Compound  Space group  System  observed  Method  Remark  Ionization potential (IP) [eV]
AlAsGa2Sb2(11-20) surface  P3m1, trigonal  6.4 Å film  -  r2SCAN  -  5.1
Sc3GaN4  I4/mmm  (100) surface, 9.0 Å film  -  r2SCAN  -  3.9
AlAs3Ga2(100) surface  Imm2, orthorhombic  8.1 Å film  -  rSCAN  -  5.4
SSe5Sn3  -  neutral Se vacancy defect (VSe) (site 1 of 5) in a sheet, 27-atom cell  -  PBEsol  doubtful  5.5
wurtzite gallium(III) phosphide(11-20) surface  P63mc, hexagonal  7.7 Å film  GaP (F-43m): ionisation energy 6.01 eV  rSCAN  -  5.9
MgO5Zn4(100) surface  C2/m, monoclinic  13.0 Å film  -  r2SCAN+D4  -  4.8
Al3Ga2InTe6  -  freestanding sheet  -  PBE  doubtful  5.1
Janus SSeSn  P3m1, trigonal  freestanding sheet, 4 layers  -  PBEsol+D3(BJ)+SOC  doubtful  6.2
Pb2SSe  P4/mmm  (110) surface, 6.0 Å film  -  HSE03  -  4.5
In2PSb  P3m1  (11-20) surface, 4.4 Å film  -  PBEsol  -  5.2
cubic aluminum arsenide(110) surface  -  8.1 Å film  AlAs (F-43m): ionisation energy 6 eV  r2SCAN  -  5.7
2H-CuGaO2  P63/mmc  (11-20) surface, 7.4 Å film  -  PBE+D3(BJ)  -  4.6
zinc-blende gallium(III) nitride(110) surface  -  9.5 Å film  GaN (P63mc): ionisation energy 7.5 eV (p-type; sum of electron affinity and band gap)  r2SCAN  -  6.1
Li2NbO6Ta(11-20) surface  R-3, rhombohedral  7.8 Å film  -  HSE06@PBE  -  8.1
Ge2PBr  Pmn21  sheet, 2 layers  -  HSEsol  -  5.9
zinc germanium nitride (ZnGeN2)  R3m, rhombohedral  (11-20) facet, 6.4 Å film  -  LDA+U  -  6.1
silicon diselenide (SiSe2)  I-42d, tetragonal  (110) facet, 10.6 Å film  -  WC  -  6.1
rutile-type ZrO2  P42/mnm  (100) surface, 7.4 Å film  -  PBEsol  -  7.3
GaIn2Sb3(010) surface  Imm2, orthorhombic  20.3 Å film  -  r2SCAN  -  4.6
MgZrN2  R-3m  (11-20) surface, 9.7 Å film  -  rVV10  -  4.2
Ga2NP(11-20) surface  P3m1, trigonal  3.5 Å film  -  PBE  -  5.5
AlSe  C2/m  sheet, 5 layers  -  HSE06@PBE  -  5.3
IrSbTe(100) surface  Pca21, orthorhombic  12.8 Å film  -  PBE  -  4.8
arsenic(III) selenide (As2Se3)  R-3m, rhombohedral  freestanding sheet, 1 layer  -  HSE06+D3(BJ)  -  5.7
hafnium titanate (HfTiO4)  C2/m, monoclinic  (100) facet, 10.0 Å film  -  WC  -  5.8
BrPbS2Sb(100) surface  C2/m, monoclinic  13.7 Å film  -  PBE  -  5.4
Hg2SeTe2Zn(100) surface  I-4m2, tetragonal  4.5 Å film  -  LDA  -  5.5
PbZnS2  R3m  (11-20) surface, 3.9 Å film  -  HSE06@PBE  -  5.9
SeSnTeZn(11-20) surface  R3m, rhombohedral  8.1 Å film  -  PBE  -  5.0
CdO2Zn(11-20) surface  P3m1, trigonal  5.2 Å film  -  HSE06@PBE  -  7.1
ilmenite sodium bismuthate(V)  -  (11-20) facet, 8.4 Å film  -  r2SCAN  -  7.2
SSb2SeTe  R3m, rhombohedral  freestanding sheet, 2 layers  -  HSE06@PBE  doubtful  6.0